Simulation summary

- Tl2MgNiGaAl9F36 in P-1: DFT (r2SCAN) shear modulus G 55 GPa, elastic modulus 124 GPa
- Sc2WC3 in C2/m, monoclinic: DFT (r2SCAN) shear modulus G 166 GPa, elastic modulus 394 GPa
- Li13Mg3Pd5Ge5Te3 in R3m, rhombohedral: r2SCAN+rVV10 shear modulus G 28 GPa, elastic modulus 73 GPa
- Mg4VS5 in I4/m, tetragonal: r2SCAN+rVV10 shear modulus G 60 GPa, elastic modulus 145 GPa